* quaternary Heusler CrFeCoGa [#216]: r²SCAN bare intraband plasma frequency ħω_p 1.39 eV, first (lowest) plasmon energy 16.40 eV, absorptance averaged over the solar spectrum in the opaque limit 42 %, visible light transmittance of a 10 nm film 16 %, avg. Im ε_inter for λ from 800 to 2500 nm 35
* Sc6Ni2Si [#71]: r²SCAN bare intraband plasma frequency ħω_p 1.50 eV, minimum unscreened plasma energy over polarizations 1.40 eV, first (lowest) plasmon energy 14.19 eV, −Re(ε)/Im(ε) at a wavelength of 633 nm 0.04, absorptance averaged over the solar spectrum in the opaque limit 44 %, visible light transmittance of a 10 nm film 27 %
* LaNiAl [#62]: r²SCAN bare intraband plasma frequency ħω_p 2.20 eV, minimum unscreened plasma energy over polarizations 1.67 eV, first (lowest) plasmon energy 13.21 eV, −Re(ε)/Im(ε) at a wavelength of 633 nm 0.04, absorptance averaged over the solar spectrum in the opaque limit 41 %, visible light transmittance of a 10 nm film 21 %
* Sc2IrIn8 [P4/mmm]: r²SCAN bare intraband plasma frequency ħω_p 4.62 eV, minimum unscreened plasma energy over polarizations 3.60 eV, first (lowest) plasmon energy 12.50 eV, −Re(ε)/Im(ε) at a wavelength of 633 nm 0.18, absorptance averaged over the solar spectrum in the opaque limit 37 %, visible light transmittance of a 10 nm film 17 %